DFT results

When substitutional antimony on the silicon site in beta-Si3N4 (charge 0, spin 1/2, about Cs symmetry, nucleus: N with 3 Si at 1.71 to 1.74 Å, 4.54 Å from the atom with the most spin, mean of 2 alike) is calculated with HSE06 hybrid DFT (remark: this charge is never the stable one), the ¹⁴N principal hyperfine coupling constant (smallest in magnitude) is 4.42 MHz, the intermediate-magnitude principal value of the ¹⁴N hyperfine tensor is 4.50 MHz, the ¹⁴N hyperfine A-tensor eigenvalue with the largest absolute value is 5.73 MHz and the core spin-polarisation contribution to the ¹⁴N Fermi contact term is -0.22 MHz.
We ran HSE06 hybrid DFT on substitutional phosphorus on the silicon site in sinoite (Si2N2O) (charge 0, spin 1/2, about C1 symmetry, nucleus: N with 2 Si at 1.71 Å and 1 P at 1.81 Å, 1.81 Å from the atom with the most spin) (remark: this charge is never the stable one) and found that its ¹⁴N principal hyperfine coupling constant (smallest in magnitude) is 70.2 MHz, its intermediate-magnitude principal value of the ¹⁴N hyperfine tensor is 70.7 MHz, its ¹⁴N hyperfine A-tensor eigenvalue with the largest absolute value is 100 MHz and its core spin-polarisation contribution to the ¹⁴N Fermi contact term is -8.71 MHz.
We ran HSE06 hybrid DFT on the complex formed by a missing aluminum atom and substitutional oxygen on the nitrogen site in wurtzite AlN (charge -1, spin 1/2, about C1 symmetry, nucleus: N with 3 Al at 1.80 Å, 3.45 Å from the atom with the most spin) and found that its ¹⁴N principal hyperfine coupling constant (smallest in magnitude) is 1.21 MHz, its intermediate-magnitude principal value of the ¹⁴N hyperfine tensor is 1.23 MHz, its ¹⁴N hyperfine A-tensor eigenvalue with the largest absolute value is 8.84 MHz and its core spin-polarisation contribution to the ¹⁴N Fermi contact term is -2.44 MHz.
When the complex formed by a missing nitrogen atom and substitutional phosphorus on the nitrogen site in wurtzite GaN (P63mc) (charge 0, spin 1/2, about Cs symmetry, nucleus: N with 4 Ga at 1.93 to 1.97 Å, 4.69 Å from the atom with the most spin) is calculated with HSE06 hybrid DFT, the ¹⁴N principal hyperfine coupling constant (smallest in magnitude) is 26.1 MHz, the intermediate-magnitude principal value of the ¹⁴N hyperfine tensor is 26.1 MHz, the ¹⁴N hyperfine A-tensor eigenvalue with the largest absolute value is 37.1 MHz and the core spin-polarisation contribution to the ¹⁴N Fermi contact term is -3.29 MHz.